Computed values

1. Al6Pt5Sr3 (Pmmn): r²SCAN nearest neighbours (Pt–Al) 2.47 Å, nearest neighbours (Sr–Pt) 3.13 Å
2. LiCm2HO3 (Immm): r²SCAN nearest neighbours (Li–H) 1.73 Å, nearest neighbours (Li–O) 1.83 Å, nearest neighbours (Cm–O) 2.34 Å
3. CoZr4N2 (Cmcm): r²SCAN nearest neighbours (Zr–N) 2.27 Å, nearest neighbours (Zr–Co) 2.55 Å
4. VTa5 (Cmcm): r²SCAN nearest neighbours (Ta–V) 2.57 Å, nearest neighbours (Ta–Ta) 2.64 Å
5. NiLaAs2 (P4/nmm): r²SCAN nearest neighbours (Ni–As) 2.36 Å, nearest neighbours (As–As) 2.84 Å, nearest neighbours (La–As) 3.16 Å
6. Pt5Rh6Co (Immm): r²SCAN nearest neighbours (Rh–Pt) 2.64 Å, nearest neighbours (Co–Rh) 2.67 Å, nearest neighbours (Pt–Pt) 2.69 Å
7. Hf5La (P-62m): r²SCAN nearest neighbours (Hf–Hf) 3.13 Å, nearest neighbours (La–Hf) 3.28 Å
8. MnNiRbS3 (P2_1/m): r²SCAN nearest neighbours (Ni–S) 2.22 Å, nearest neighbours (Mn–S) 2.37 Å, nearest neighbours (Rb–S) 3.25 Å
9. SnNi6Co (P-6m2): r²SCAN nearest neighbours (Ni–Ni) 2.40 Å, nearest neighbours (Co–Ni) 2.53 Å, nearest neighbours (Ni–Sn) 2.55 Å
10. LiSiS2 (P2/m): r²SCAN nearest neighbours (Si–S) 2.07 Å, nearest neighbours (Li–S) 2.57 Å
11. Sn4Pt2Sr (Pnma): r²SCAN nearest neighbours (Pt–Sn) 2.74 Å, nearest neighbours (Sr–Sn) 3.26 Å
12. Al10Ir2La (Cmcm): r²SCAN nearest neighbours (Ir–Al) 2.59 Å, nearest neighbours (Al–Al) 2.64 Å, nearest neighbours (La–Al) 3.19 Å
13. MnZn2SbO6 (P1): r²SCAN+U nearest neighbours (Mn–O) 1.91 Å, nearest neighbours (Sb–O) 1.95 Å, nearest neighbours (Zn–O) 1.96 Å
14. In2MnSbSe6 (C2/c): r²SCAN+rVV10 nearest neighbours (Mn–Se) 2.55 Å, nearest neighbours (In–Se) 2.57 Å, nearest neighbours (Sb–Se) 2.76 Å
15. In6Pd4La (I-42m): r²SCAN nearest neighbours (Pd–In) 2.65 Å, nearest neighbours (La–Pd) 3.30 Å
16. GaFeHf (Amm2): r²SCAN nearest neighbours (Fe–Fe) 2.42 Å, nearest neighbours (Fe–Ga) 2.46 Å, nearest neighbours (Hf–Ga) 2.89 Å, nearest neighbours (Hf–Fe) 2.91 Å